First-principles data

Formula; Symmetry; System; Functional; Remark; Electronic density of states near the Fermi level (within about 0.4 eV) [states/eV per atom]
B8 aluminium phosphide; -; bismuth replacing aluminum, 1 in 24; r²SCAN+SOC; -; 0.141
Mo₂Ta₃; I4/mmm, no. 139; substitutional vanadium impurity at the molybdenum site, 1 out of 10; r²SCAN+rVV10; -; 0.903
ZnPdCoO₄; Imma, no. 74; -; AM05; -; 0.428
Ge₆Si₅C₃; Cm, no. 8; substitutional boron impurity at the carbon site (BC) (next to 4 Ge), 1 out of 6; BEEF-vdW; -; 0.098
In5Bi; R32; neutral O interstitial, 24-atom cell; HISS; doubtful: the cells may differ in a second way, such as a distortion that only some of them made, so their differences needn't come from the stated change; 0.390
Mo₂Nb₂O₉N; P1, no. 1; closely spaced impurity pair; HSE06; -; 0.138
Al₆Ga₂N₇P; P3m1, no. 156; -; r²SCAN+SOC; -; 0.054
InZnHf₄C₂; P6̄m2, no. 187; neutral antisite hafnium on the zinc sublattice (HfZn), 32 atoms/cell; r²SCAN; -; 0.357
Mn₂V₆Zr; C2/m, no. 12; -; r²SCAN; -; 1.009
4Ha-TaSe₂; -; substitutional sodium impurity at the tantalum site (NaTa) (site 3 of 3), 1 out of 12; r²SCAN+D3(BJ); -; 0.547
Cu4Sn3Bi; Pmm2; Sb substituting for Sn (site 3 of 3), 8.33% Sb; HSE06; -; 0.316
Ti6GeSi2; P31m; -; HSEsol; -; 0.446
Sn₂Ge₇C₃; Cm, no. 8; substitutional silicon impurity at the carbon site (SiC) (site 2 of 3), 1 out of 9; r²SCAN; -; 0.066
delta-Al₃Pd₂; P3̄m1, no. 164; substitutional rhodium impurity at the aluminum site (RhAl) (6-fold site), 1 out of 27; HSE06; -; 0.263
Cu₂Zr₂Si₂AsP; P4mm, no. 99; neutral vacancy on the arsenic sublattice (VAs), 32 atoms/cell; PBEsol; -; 0.234
Ga₂Zr₂Hf; P4/mbm, no. 127; substitutional zinc impurity at the gallium site (ZnGa), 1 out of 12; HSE12s; -; 0.901